Calculated properties

Calculations on orthorhombic TaWMo4 (Cmmm) with r2SCAN yield a V/N of 16.1 A^3/atom.

With SevenNet-0 (machine-learned potential), we obtain for neutral antisite Sn on the Cu sublattice (Sn_Cu) in trigonal AuCuIn2Sn4 (P3m1) (32-atom cell, from the pure elements) a defect formation energy of 0.36 eV.

Calculations on SrNbO3 (R-3m) with r2SCAN yield an electronic density of states near the Fermi level (within about 0.4 eV) of 0.241 states/eV per atom.

With rVV10, we obtain for a nanosheet of trigonal Mg2Ga2S5 (P-3m1) (1 layer) an electron band mass of 0.19 m_e.